First-principles data

Ca$_{2}$HfO$_{4}$ (Pbam, #55), Ca$_\text{Hf}$ | r2SCAN with HSE06 band edges (remark: further charges may be stable) | ZPL of the conduction-band-to-defect transition (initial charge state -1) 3.82 eV | lattice relaxation energy for electron capture by the -1 charge state 0.89 eV | Huang–Rhys factor (lower bound) for electron capture in the -1 charge state 15.9 | classical activation energy for non-radiative electron capture by a centre of charge -1 2.43 eV | emission maximum assuming radiative electron capture by a center of charge -1 2.93 eV | PL band width W(300 K) for electron capture by the -1 state 0.59 eV
CsNbB$_{2}$O$_{6}$ (Pmn2$_{1}$, #31), B$_\text{i}$ | r2SCAN with HSE06 band edges | zero-phonon transition energy for hole capture by the q = +2 defect 3.11 eV | reorganisation energy λ for hole capture by a centre of charge +2 1.10 eV | ⟨ħω⟩ (h⁺ capture, initial q = +2) 109 meV | ΔE$_{b}$ (classical, nonradiative hole capture, q = +2) 0.92 eV | emission peak energy for radiative hole capture in charge state +2 2.01 eV | full width at half maximum of the emission band at room temperature for hole capture at charge +2 0.83 eV
orthorhombic La$_{2}$TiO$_{5}$, Mn$_\text{Ti}$ | r2SCAN with HSE06 band edges (remark: further charges may be stable) | zero-phonon transition energy for hole capture by the q = -1 defect 2.61 eV | reorganisation energy λ for hole capture by a centre of charge -1 1.18 eV | ⟨ħω⟩ (h⁺ capture, initial q = -1) 62 meV | lower-bound estimate of the Huang–Rhys parameter S for hole trapping in charge state -1 19.1 | ΔE$_{b}$ (classical, nonradiative hole capture, q = -1) 0.44 eV | emission peak energy for radiative hole capture in charge state -1 1.43 eV
stannite CCdTS, Ni$_\text{Sn}$ | hybrid DFT (HSE06) | zero-phonon transition energy for hole capture by the q = -2 defect 0.74 eV | reorganisation energy λ for hole capture by a centre of charge -2 0.16 eV | ⟨ħω⟩ (h⁺ capture, initial q = -2) 24 meV | emission peak energy for radiative hole capture in charge state -2 0.58 eV | full width at half maximum of the emission band at room temperature for hole capture at charge -2 0.22 eV
M'-YTaO4 (P2/c), interstitial Ta | r2SCAN with HSE06 band edges | ZPL of the conduction-band-to-defect transition (initial charge state +5) 3.00 eV | lattice relaxation energy for electron capture by the +5 charge state 0.96 eV | average phonon energy for electron capture in charge state +5 60 meV | Huang–Rhys factor (lower bound) for electron capture in the +5 charge state 16.0 | classical activation energy for non-radiative electron capture by a centre of charge +5 1.08 eV | emission maximum assuming radiative electron capture by a center of charge +5 2.04 eV
BZO (BaZrO$_{3}$) (I4/mcm, #140), Nb$_\text{Zr}$ | r2SCAN with HSE06 band edges (remark: further charges may be stable) | zero-phonon transition energy for hole capture by the q = 0 defect 3.84 eV | reorganisation energy λ for hole capture by a centre of charge 0 0.92 eV | ⟨ħω⟩ (h⁺ capture, initial q = 0) 83 meV | lower-bound estimate of the Huang–Rhys parameter S for hole trapping in charge state 0 11.1 | ΔE$_{b}$ (classical, nonradiative hole capture, q = 0) 2.33 eV | emission peak energy for radiative hole capture in charge state 0 2.92 eV
β-trisilicon tetranitride, Y$_\text{Si}$ | hybrid DFT (HSE06) | ZPL of the conduction-band-to-defect transition (initial charge state 0) 5.12 eV | lattice relaxation energy for electron capture by the 0 charge state 2.06 eV | emission maximum assuming radiative electron capture by a center of charge 0 3.06 eV | PL band width W(300 K) for electron capture by the 0 state 0.93 eV
niobia (Nb$_{2}$O$_{5}$) (P1, #1), C$_\text{O}$, site 1a at 0.44 0.32 0.56 | r2SCAN with HSE06 band edges | ZPL of the conduction-band-to-defect transition (initial charge state +2) 1.72 eV | lattice relaxation energy for electron capture by the +2 charge state 1.21 eV | average phonon energy for electron capture in charge state +2 71 meV | Huang–Rhys factor (lower bound) for electron capture in the +2 charge state 17.0 | classical activation energy for non-radiative electron capture by a centre of charge +2 0.05 eV
stibnite Sb2S3 (Pnma), Cr on Sb's site, site 4c at 0.35 0.25 0.97 | r2SCAN+rVV10 with HSE06 band edges | zero-phonon transition energy for hole capture by the q = -1 defect 1.36 eV | reorganisation energy λ for hole capture by a centre of charge -1 0.53 eV | ⟨ħω⟩ (h⁺ capture, initial q = -1) 28 meV | lower-bound estimate of the Huang–Rhys parameter S for hole trapping in charge state -1 19.2 | ΔE$_{b}$ (classical, nonradiative hole capture, q = -1) 0.32 eV | emission peak energy for radiative hole capture in charge state -1 0.83 eV
Sr2Hf3O8 (C2/m), Nb on Hf's site, site 4h at 0 0.26 0.5 | r2SCAN with HSE06 band edges | zero-phonon transition energy for hole capture by the q = 0 defect 4.22 eV | reorganisation energy λ for hole capture by a centre of charge 0 1.24 eV | ⟨ħω⟩ (h⁺ capture, initial q = 0) 67 meV | lower-bound estimate of the Huang–Rhys parameter S for hole trapping in charge state 0 18.4 | ΔE$_{b}$ (classical, nonradiative hole capture, q = 0) 1.79 eV | emission peak energy for radiative hole capture in charge state 0 2.98 eV
Li$_{2}$ScIO$_{6}$ (R3, #146), O$_\text{i}$ | r2SCAN with HSE06 band edges | ZPL of the conduction-band-to-defect transition (initial charge state +1) 3.11 eV | lattice relaxation energy for electron capture by the +1 charge state 1.22 eV | average phonon energy for electron capture in charge state +1 81 meV | Huang–Rhys factor (lower bound) for electron capture in the +1 charge state 15.2 | classical activation energy for non-radiative electron capture by a centre of charge +1 0.73 eV | emission maximum assuming radiative electron capture by a center of charge +1 1.89 eV
bismuth orthoniobate (BiNbO$_{4}$) (P-1, #2), Nb$_\text{i}$ | r2SCAN with HSE06 band edges (remark: further charges may be stable) | zero-phonon transition energy for hole capture by the q = +4 defect 2.60 eV | reorganisation energy λ for hole capture by a centre of charge +4 0.79 eV | ⟨ħω⟩ (h⁺ capture, initial q = +4) 63 meV | lower-bound estimate of the Huang–Rhys parameter S for hole trapping in charge state +4 12.5 | ΔE$_{b}$ (classical, nonradiative hole capture, q = +4) 1.02 eV | emission peak energy for radiative hole capture in charge state +4 1.80 eV
Mg$_{6}$ZrO$_{8}$ (Fm-3m, #225), Nb$_\text{Zr}$ | r2SCAN with HSE06 band edges (remark: The perfect crystal gains by a distortion that a defect or a carrier set off in another calculation, so it is probably unstable at 0 K, and these numbers are for the undistorted form) | zero-phonon transition energy for hole capture by the q = 0 defect 4.50 eV
PbAs$_{2}$O$_{6}$ (P-31m, #162), W$_\text{As}$ | r2SCAN with HSE06 band edges | zero-phonon transition energy for hole capture by the q = 0 defect 2.34 eV
Sn(IO3)4 (P-1), interstitial Sn | r2SCAN+rVV10 with HSE06 band edges (remark: further charges may be stable) | zero-phonon transition energy for hole capture by the q = +3 defect 2.12 eV | reorganisation energy λ for hole capture by a centre of charge +3 0.92 eV | ⟨ħω⟩ (h⁺ capture, initial q = +3) 60 meV | lower-bound estimate of the Huang–Rhys parameter S for hole trapping in charge state +3 15.2 | ΔE$_{b}$ (classical, nonradiative hole capture, q = +3) 0.40 eV | emission peak energy for radiative hole capture in charge state +3 1.21 eV
ordered Mg$_{0.125}$Zn$_{0.875}$Se (F-43m, #216), Ti$_\text{Mg}$ | DD-RSH-CAM (remark: further charges may be stable) | zero-phonon transition energy for hole capture by the q = 0 defect 1.72 eV | reorganisation energy λ for hole capture by a centre of charge 0 0.34 eV | ⟨ħω⟩ (h⁺ capture, initial q = 0) 26 meV | full width at half maximum of the emission band at room temperature for hole capture at charge 0 0.32 eV
polar orthorhombic hafnium dioxide (Pca2$_{1}$, #29), Mn$_\text{Hf}$ | r2SCAN with HSE06 band edges (remark: further charges may be stable) | zero-phonon transition energy for hole capture by the q = -2 defect 3.12 eV | reorganisation energy λ for hole capture by a centre of charge -2 1.19 eV | ⟨ħω⟩ (h⁺ capture, initial q = -2) 55 meV | lower-bound estimate of the Huang–Rhys parameter S for hole trapping in charge state -2 21.4 | ΔE$_{b}$ (classical, nonradiative hole capture, q = -2) 0.79 eV | emission peak energy for radiative hole capture in charge state -2 1.93 eV
BaSbO2Cl (Cmcm), Sb on Ba's site | r2SCAN with HSE06 band edges (remark: further charges may be stable) | zero-phonon transition energy for hole capture by the q = -1 defect 2.85 eV | reorganisation energy λ for hole capture by a centre of charge -1 1.02 eV | ⟨ħω⟩ (h⁺ capture, initial q = -1) 36 meV | ΔE$_{b}$ (classical, nonradiative hole capture, q = -1) 0.83 eV | emission peak energy for radiative hole capture in charge state -1 1.84 eV | full width at half maximum of the emission band at room temperature for hole capture at charge -1 0.58 eV
YAG (Y3Al5O12) (Ia-3d), Fe on Y's site | r2SCAN with HSE06 band edges | zero-phonon transition energy for hole capture by the q = -1 defect 3.54 eV | reorganisation energy λ for hole capture by a centre of charge -1 0.94 eV | ⟨ħω⟩ (h⁺ capture, initial q = -1) 64 meV | lower-bound estimate of the Huang–Rhys parameter S for hole trapping in charge state -1 14.7 | ΔE$_{b}$ (classical, nonradiative hole capture, q = -1) 1.80 eV | emission peak energy for radiative hole capture in charge state -1 2.60 eV
alpha-silver gallate, Ga$_\text{Ag}$ | r2SCAN with HSE06 band edges (remark: further charges may be stable) | ZPL of the conduction-band-to-defect transition (initial charge state +2) 1.06 eV | lattice relaxation energy for electron capture by the +2 charge state 0.52 eV | average phonon energy for electron capture in charge state +2 57 meV | Huang–Rhys factor (lower bound) for electron capture in the +2 charge state 9.0 | classical activation energy for non-radiative electron capture by a centre of charge +2 0.15 eV | emission maximum assuming radiative electron capture by a center of charge +2 0.55 eV
ordered Ga$_{0.5}$Al$_{0.5}$Sb (P-4m2, #115), Sb$_\text{Al}$ | hybrid DFT (HSE06) (remark: further charges may be stable) | ZPL of the conduction-band-to-defect transition (initial charge state +2) 0.58 eV | lattice relaxation energy for electron capture by the +2 charge state 0.12 eV | average phonon energy for electron capture in charge state +2 22 meV | emission maximum assuming radiative electron capture by a center of charge +2 0.46 eV | PL band width W(300 K) for electron capture by the +2 state 0.19 eV
beta-Cs$_{2}$I$_{4}$O$_{11}$, v$_\text{Cs}$, site 4e at 0.12 0.25 0.06 | r2SCAN with HSE06 band edges | ZPL of the conduction-band-to-defect transition (initial charge state 0) 3.35 eV | lattice relaxation energy for electron capture by the 0 charge state 1.54 eV | average phonon energy for electron capture in charge state 0 45 meV | Huang–Rhys factor (lower bound) for electron capture in the 0 charge state 34.5 | classical activation energy for non-radiative electron capture by a centre of charge 0 0.53 eV | emission maximum assuming radiative electron capture by a center of charge 0 1.80 eV
Bi$_{6}$Ti$_{3}$TeO$_{18}$ (P1, #1), Sn$_\text{Bi}$, site 1a at 0 0 0 | r2SCAN with HSE06 band edges | ZPL of the conduction-band-to-defect transition (initial charge state 0) 1.88 eV | lattice relaxation energy for electron capture by the 0 charge state 1.18 eV | average phonon energy for electron capture in charge state 0 48 meV | Huang–Rhys factor (lower bound) for electron capture in the 0 charge state 24.6 | classical activation energy for non-radiative electron capture by a centre of charge 0 0.10 eV | emission maximum assuming radiative electron capture by a center of charge 0 0.69 eV
Sc$_{3}$Ga$_{5}$O$_{12}$ (Ia-3d, #230), v$_\text{O}$ | r2SCAN with HSE06 band edges (remark: further charges may be stable) | zero-phonon transition energy for hole capture by the q = 0 defect 2.85 eV | reorganisation energy λ for hole capture by a centre of charge 0 1.24 eV | ⟨ħω⟩ (h⁺ capture, initial q = 0) 49 meV | lower-bound estimate of the Huang–Rhys parameter S for hole trapping in charge state 0 25.0 | ΔE$_{b}$ (classical, nonradiative hole capture, q = 0) 0.53 eV | emission peak energy for radiative hole capture in charge state 0 1.62 eV
ordered Ga$_{0.25}$Al$_{0.75}$P (P-43m, #215), Ce$_\text{Ga}$ | r2SCAN with HSE06 band edges (remark: further charges may be stable) | ZPL of the conduction-band-to-defect transition (initial charge state +1) 1.73 eV | lattice relaxation energy for electron capture by the +1 charge state 0.20 eV | average phonon energy for electron capture in charge state +1 44 meV | emission maximum assuming radiative electron capture by a center of charge +1 1.54 eV | PL band width W(300 K) for electron capture by the +1 state 0.26 eV
IGZO (ZnInGaO$_{4}$) (R3m, #160), W$_\text{In}$ | r2SCAN with HSE06 band edges (remark: further charges may be stable) | zero-phonon transition energy for hole capture by the q = +2 defect 2.07 eV
tungstenite (tungsten disulphide) (P6$_{3}$/mmc, #194), As$_\text{W}$ | hybrid DFT (HSE06) (remark: further charges may be stable) | ZPL of the conduction-band-to-defect transition (initial charge state 0) 1.24 eV | lattice relaxation energy for electron capture by the 0 charge state 0.03 eV | emission maximum assuming radiative electron capture by a center of charge 0 1.20 eV | PL band width W(300 K) for electron capture by the 0 state 0.09 eV
Zn$_{3}$WN$_{4}$ (Pmn2$_{1}$, #31), W$_\text{Zn}$, site 4b at 0.25 0.33 0.5 | r2SCAN with HSE06 band edges | ZPL of the conduction-band-to-defect transition (initial charge state +3) 2.17 eV | lattice relaxation energy for electron capture by the +3 charge state 0.37 eV | average phonon energy for electron capture in charge state +3 81 meV | emission maximum assuming radiative electron capture by a center of charge +3 1.80 eV | PL band width W(300 K) for electron capture by the +3 state 0.42 eV
tetragonal dysprosium orthoniobate, W$_\text{Nb}$ | r2SCAN with HSE06 band edges | zero-phonon transition energy for hole capture by the q = 0 defect 4.18 eV
pseudowollastonite-type BaGeO3 (C2/c), Co on Ge's site, site 8f at 0.12 0.46 0.25 | r2SCAN with HSE06 band edges | zero-phonon transition energy for hole capture by the q = -1 defect 2.73 eV | reorganisation energy λ for hole capture by a centre of charge -1 0.96 eV | ⟨ħω⟩ (h⁺ capture, initial q = -1) 58 meV | lower-bound estimate of the Huang–Rhys parameter S for hole trapping in charge state -1 16.4 | ΔE$_{b}$ (classical, nonradiative hole capture, q = -1) 0.81 eV | emission peak energy for radiative hole capture in charge state -1 1.77 eV
V$_{2}$Te$_{2}$O$_{9}$ (P2$_{1}$/c, #14), O$_\text{i}$ | r2SCAN with HSE06 band edges (remark: further charges may be stable) | ZPL of the conduction-band-to-defect transition (initial charge state +4) 2.61 eV
BiInS$_{3}$ (P2$_{1}$/m, #11), Bi$_\text{i}$ | r2SCAN+rVV10 with HSE06 band edges (remark: further charges may be stable) | zero-phonon transition energy for hole capture by the q = +1 defect 1.28 eV | reorganisation energy λ for hole capture by a centre of charge +1 0.26 eV | ⟨ħω⟩ (h⁺ capture, initial q = +1) 26 meV | emission peak energy for radiative hole capture in charge state +1 1.02 eV | full width at half maximum of the emission band at room temperature for hole capture at charge +1 0.28 eV